Simulation summary

compound	space group	system	theory	remark	result
C54-titanium disilicide	-	(001) in-plane biaxial strain of -2.4%	DFT (PBE)	-	DOS near EF (about ±0.2 eV) 0.370 states/eV per atom; energy difference ΔE with respect to the unstrained lattice 17.74 meV/atom; average in-plane stress (σxx + σyy)/2 (tensile > 0) -8.985 GPa
MoWNbSi₆	Fmm2	(001) in-plane biaxial strain of -1.2%	revTPSS	-	DOS near EF (about ±0.2 eV) 0.276 states/eV per atom
MnTiSr₂Se₆	Fm3̄m	-	revPBE	-	DOS near EF (about ±0.2 eV) 0.458 states/eV per atom; near-EF spin polarization 24.57 %; maximum site-projected spin moment 3.018 μ_B
Fe4Ni3	Immm	-	DFT (PBEsol)	-	DOS near EF (about ±0.2 eV) 0.733 states/eV per atom; near-EF spin polarization -40.15 %; maximum site-projected spin moment 2.552 μ_B
Au2CuInSn	P3m1	-4.5% biaxial strain in the (11-20) plane	revPBE	-	DOS near EF (about ±0.2 eV) 0.297 states/eV per atom
Pt₆GeSi₂	P31m	external pressure of 4 GPa	DFT (PBEsol)	-	DOS near EF (about ±0.2 eV) 0.178 states/eV per atom
Ti2Ga	P63/mmc	at 7.5 GPa	r2SCAN meta-GGA	-	DOS near EF (about ±0.2 eV) 1.016 states/eV per atom
FeCoPtNi	Pmmm	+0.8% biaxial strain in the (010) plane	revTPSS	-	DOS near EF (about ±0.2 eV) 0.550 states/eV per atom; average Fermi velocity 4.369 10⁵ m/s; near-EF spin polarization -34.76 %; maximum site-projected spin moment 2.914 μ_B
MoSnSe₄	-	freestanding sheet, uniaxial strain of +2.4% in the sheet plane, transverse to the shortest primitive vector	DFT-LDA	-	DOS near EF (about ±0.2 eV) 0.326 states/eV per atom; uniaxial stress (tension positive) 1.488 N/m
DyPtBi	F-43m	-	DFT (PBE)	not the ground state	DOS near EF (about ±0.2 eV) 2.689 states/eV per atom; average Fermi velocity 0.581 10⁵ m/s; near-EF spin polarization -91.27 %; maximum site-projected spin moment 4.666 μ_B
NiNaS₂	C2/c	in the unit cell of NaNiSe₂	DFT (PBEsol)	-	DOS near EF (about ±0.2 eV) 0.697 states/eV per atom
NbWS4	P-6m2	+4.5% biaxial strain in the (0001) plane	r2SCAN+D3(BJ)-ATM	-	DOS near EF (about ±0.2 eV) 0.490 states/eV per atom; energy difference ΔE with respect to the unstrained lattice 61.16 meV/atom; average in-plane stress (σxx + σyy)/2 (tensile > 0) 10.67 GPa